optB86b-vdW gives an antiparallel bilayer of GaSe-type InS on ZrSe2 in AbC CbbC stacking (sites lettered from the bottom, anions in capitals, strained to a common lattice) (remark: not checked against measurements; sensitive to the choice of valence shells) an energy relative to AbC AccA stacking of 80.89 meV per unit cell and an interlayer separation measured between the facing planes of atoms of 3.601 angstrom.

r2SCAN+rVV10 gives a bilayer of GaSe-type GaInS2 (S-In-Ga-S from the bottom) on HfSe2 with its upper layer shifted 7/12 of the cell's long diagonal from AbC CbbC stacking (notation read upward, anions as capital letters, coherently strained to a shared lattice, AbC-AccA at 1/3) (remark: not checked against measurements) an energy relative to AbC AccA stacking of 17.47 meV per unit cell, an interlayer separation measured between the facing planes of atoms of 3.212 angstrom and an electrostatic potential difference (vacuum above minus vacuum below) of 342.7 mV.

r2SCAN+rVV10 predicts that a bilayer of GaSe-type Ga2SSe (S-Ga-Ga-Se from the bottom) on ZrS2 with its upper layer shifted 7/12 of the cell's long diagonal from AbC CbbC stacking (notation read upward, anions as capital letters, coherently strained to a shared lattice, AbC-AccA at 1/3) (remark: not checked against measurements) has an energy relative to AbC AccA stacking of 16.39 meV per unit cell, an interlayer separation measured between the facing planes of atoms of 3.186 angstrom and an electrostatic potential difference (vacuum above minus vacuum below) of 227.0 mV.